Calculated properties

## amorphous In-Ga-Zn-O (In:Ga:Zn = 2:3:1), Ga atom (bonded to 4 O; 2.51 Å from the defect) at interstitial H (charge +1; as a hydroxyl; nearest metals Ga at 2.5 Å, In at 2.6 Å, Zn at 2.7 Å, In at 2.8 Å and Ga at 2.8 Å)
HSE06 on r2SCAN geometries results
remark: such values missed their lab check; a learned potential made the glass
NQCC C_Q for Ga-71: 25.1 MHz

## amorphous In-Ga-Zn-O (In:Ga:Zn = 4:2:3), Ga atom (bonded to 4 O; 3.23 Å from the defect) at an O vacancy (charge +2; the missing O was bonded to 1 In, 1 Ga and 1 Zn; nearest metals In at 2.3 Å, Zn at 2.7 Å, Zn at 2.7 Å, Ga at 3.2 Å and Ga at 3.4 Å)
HSE06 on r2SCAN geometries results
remark: such values missed their lab check; a learned potential made the glass; includes a lasting rearrangement of the glass
NQCC C_Q for Ga-71: -22.2 MHz

## amorphous In-Ga-O with In:Ga = 1:5, Ga atom (bonded to 4 O; 1.62 Å from the defect) at an O vacancy with one H 3.2 Å away (charge -1; as H on metal; the missing O was bonded to 3 Ga; the metals nearest to the vacant site are Ga at 1.6 Å, In at 1.8 Å, Ga at 2.1 Å, Ga at 3.1 Å and Ga at 3.4 Å)
HSE06 on r2SCAN geometries results
remark: such values missed their lab check; a learned potential made the glass; metals trap two of the electrons, and in HSE06 such forms are almost never as stable as charge +1
NQCC C_Q for Ga-71: -21.8 MHz

## amorphous In-Ga-Zn-O (In:Ga:Zn = 3:2:1), Ga atom (bonded to 5 O; to 6 O without the defect; 3.54 Å from the defect) at interstitial H (charge -1; as H on metal; nearest metals Zn at 1.8 Å, In at 1.8 Å, In at 2.7 Å, Zn at 3.3 Å and Zn at 3.3 Å)
HSE06 on r2SCAN geometries results
remark: such values missed their lab check; a learned potential made the glass; usually not the lowest form at this charge
NQCC C_Q for Ga-71: -25.2 MHz

## amorphous In-Ga-Zn-O (In:Ga:Zn = 1:3:2), Ga atom (bonded to 4 O at 1.82 to 1.90 Å), defect-free, quenched sample 6
HSE06 on r2SCAN geometries results
remark: such values missed their lab check; a learned potential made the glass
NQCC C_Q for Ga-71: 16.0 MHz

## amorphous Ga-Zn oxide (Ga:Zn = 1:1), Ga atom (bonded to 4 O at 1.84 to 1.87 Å) (the lower in coupling of 2 such), defect-free, quenched sample 6
HSE06 on r2SCAN geometries results
remark: such values missed their lab check; a learned potential made the glass
NQCC C_Q for Ga-71: -11.9 MHz

## amorphous In-Ga-Zn-O (In:Ga:Zn = 1:2:1), Ga atom (bonded to 5 O; 3.89 Å from the defect) at an O vacancy (charge +2; the missing O was bonded to 2 Ga and 1 Zn; nearest metals Ga at 1.9 Å, Zn at 2.3 Å, Ga at 2.6 Å, Zn at 3.2 Å and Zn at 3.2 Å)
HSE06 on r2SCAN geometries results
remark: such values missed their lab check; a learned potential made the glass
NQCC C_Q for Ga-71: 12.1 MHz

## amorphous In-Ga-Zn-O (In:Ga:Zn = 1:4:1), Ga atom (bonded to 4 O at 1.82 to 1.90 Å), defect-free, quenched sample 8
HSE06 on r2SCAN geometries results
remark: such values missed their lab check; a learned potential made the glass
NQCC C_Q for Ga-71: -17.9 MHz

## amorphous In-Ga-O with In:Ga = 1:1, Ga atom (bonded to 4 O; 2.78 Å from the defect) at interstitial H (charge +1; as a hydroxyl; nearest metals In at 2.5 Å, In at 2.6 Å, In at 2.7 Å, Ga at 2.8 Å and Ga at 2.8 Å)
LAK on r2SCAN geometries results
remark: such values missed their lab check; a learned potential made the glass; includes a lasting rearrangement of the glass
NQCC C_Q for Ga-71: 17.5 MHz

## amorphous In-Ga-Zn-O (In:Ga:Zn = 1:1:4), Ga atom (with a share of the trapped electrons; neighbours O at 1.89, 1.90 and 2.00 Å; nearest metal Ga at 2.65 Å; 1.51 Å from the defect) at an O vacancy (charge 0; the missing O was bonded to 2 Ga and 2 Zn; nearest metals Ga at 1.5 Å, Ga at 1.6 Å, Zn at 2.5 Å, Zn at 2.8 Å and Zn at 3.3 Å)
LAK on r2SCAN geometries results
remark: such values missed their lab check; a learned potential made the glass; includes a lasting rearrangement of the glass; the sign means little, as η is near 1
NQCC C_Q for Ga-71: 19.1 MHz
quadrupole asymmetry parameter η: 0.92

## a-InGaZnO₄ obtained at a quenching rate of 3 K ps⁻¹, Ga atom (bonded to 4 O; 3.79 Å from the defect) at an O vacancy with one H 3.6 Å away (charge -1; as H on metal; the missing O was bonded to 2 In and 1 Zn; the metals nearest to the vacant site are Zn at 1.4 Å, Ga at 1.5 Å, In at 2.4 Å, Zn at 2.9 Å and Zn at 3.5 Å)
LAK on r2SCAN geometries results
remark: such values missed their lab check; a learned potential made the glass; metals trap two of the electrons, and in HSE06 such forms are almost never as stable as charge +1
NQCC C_Q for Ga-71: 12.5 MHz

## amorphous Ga-Zn-O with Ga:Zn = 2:1, Ga atom (bonded to 4 O; 2.84 Å from the defect) at interstitial H (charge -1; as a hydroxyl; nearest metals Ga at 2.4 Å, Ga at 2.5 Å, Ga at 2.6 Å, Ga at 2.8 Å and Zn at 3.0 Å)
HSE06 on r2SCAN geometries results
remark: such values missed their lab check; a learned potential made the glass; metals trap two of the electrons; includes a lasting rearrangement of the glass
NQCC C_Q for Ga-71: 17.5 MHz